Relaxed structures from a DFT study of the reaction Ta(CH3)3Cl2* → Ta(CH3)2Cl2* + CH3* on Si-terminated TaSi2(10-12) precovered with 7.9 Cl per nm²

They can include metastable forms and reference structures, such as a clean host or a free molecule. Learned potentials proposed many of the starting structures, and made any amorphous part.

A slab (Cl12Si60Ta27), relaxed in rev-vdW-DF2 with the first 45 atoms held:
99
Lattice="14.3049 0 0 -4.6427 10.6756 0 0 0 27.5" pbc="T T F"
Si 10.787 1.638 6
Si 6.519 2.264 6.038
Si -0.298 5.197 6
Si 9.74 5.822 6.038
Si 2.923 8.755 6
Si -1.344 9.381 6.038
Si 13.721 0.529 6.488
Si 2.636 4.087 6.488
Si 5.857 7.646 6.488
Ta 8.317 0.564 6.88
Si 4.068 1.101 6.86
Ta 11.538 4.123 6.88
Si 7.289 4.66 6.86
Ta 0.454 7.681 6.88
Si 10.509 8.218 6.86
Ta 0.257 3.004 7.31
Ta 3.478 6.563 7.31
Ta 6.698 10.121 7.31
Ta 1.67 0.107 7.74
Ta 4.891 3.665 7.74
Ta 8.112 7.224 7.74
Si 9.069 3.049 7.759
Si -2.015 6.607 7.759
Si 1.205 10.166 7.759
Si 12.182 1.921 8.132
Si 1.098 5.48 8.132
Si 4.319 9.038 8.132
Si 6.761 2.045 8.581
Si 2.493 2.671 8.62
Si 9.981 5.604 8.581
Si 5.714 6.229 8.62
Si -1.103 9.162 8.581
Si 8.935 9.788 8.62
Si 9.695 0.936 9.069
Si -1.389 4.494 9.069
Si 1.831 8.053 9.069
Si 0.042 1.508 9.442
Si 3.263 5.067 9.442
Si 6.483 8.625 9.442
Ta 4.291 0.971 9.461
Ta 7.512 4.53 9.461
Ta 10.733 8.088 9.461
Ta 10.536 3.411 9.891
Ta -0.548 6.97 9.891
Ta 2.672 10.528 9.891
Ta 11.937 0.515 10.288
Si 5.03 3.428 10.296
Ta 0.87 4.063 10.333
Si 8.293 7.013 10.34
Ta 4.071 7.631 10.274
Si -2.814 10.556 10.322
Si 8.132 2.337 10.673
Si 11.382 5.88 10.688
Si 0.314 9.424 10.718
Si 1.696 6.638 11.149
Si 9.111 9.546 11.135
Si 2.683 2.426 11.233
Si 12.798 3.102 11.212
Si 5.925 6.022 11.206
Si 4.963 10.227 11.159
Si 5.653 1.381 11.683
Si -2.138 8.449 11.734
Si 8.825 4.939 11.804
Ta 0.257 1.327 12.015
Ta 3.547 4.963 11.951
Ta 6.716 8.537 12.026
Si 10.223 1.909 12.066
Si -0.774 5.488 12.185
Si 2.551 9.017 12.191
Ta 6.493 3.798 12.383
Ta 9.819 7.331 12.444
Ta 3.303 0.22 12.461
Ta 7.903 0.853 12.766
Ta 11.118 4.419 12.789
Si 4.363 7.467 12.846
Si 1.251 4.424 12.943
Ta 0.167 7.96 12.94
Si 12.243 1.795 13.179
Si 4.126 2.697 13.197
Si -3.738 9.768 13.2
Si 7.358 6.399 13.276
Si 0.946 10.364 13.487
Si 8.782 3.129 13.65
Si -2.219 6.731 13.714
Si 4.977 9.79 13.733
Si 8.089 10.157 13.661
Si 2.293 6.517 13.796
Cl 0.883 2.647 14.195
Cl 6.158 5.09 14.646
Cl 8.925 6.717 14.835
Cl -2.33 10.289 14.844
Cl 12.108 3.297 14.867
Cl 6.686 0.602 15.099
Cl 0.299 8.254 15.359
Cl 8.899 3.343 15.737
Cl 2.725 5.984 15.777
Cl -2.307 6.551 15.802
Cl 5.007 9.268 15.774
Cl 8.343 10.209 15.757
